Computed values

We ran PET-MAD, by classical dynamics on LaY31Ag32 in Im-3m (temperature: 1200) and found that its mean linear thermal expansion from 300 K to 1200 K in dynamics under a universal potential is 15.8 10⁻⁶/K.
When Pd3Sn4 in C2/m (temperature: 1200) is calculated with PET-MAD, by classical dynamics, the mean linear thermal expansion from 300 K to 1200 K in dynamics under a universal potential is 17.3 10⁻⁶/K.
We ran PET-MAD, by classical dynamics on Sc4Ga2O in I4/mmm (temperature: 1200) and found that its mean linear thermal expansion from 300 K to 1200 K in dynamics under a universal potential is 10.6 10⁻⁶/K.
We ran PET-MAD, by classical dynamics on NiRhAs in P4/nmm (temperature: 1200) and found that its mean linear thermal expansion from 300 K to 1200 K in dynamics under a universal potential is 16.2 10⁻⁶/K.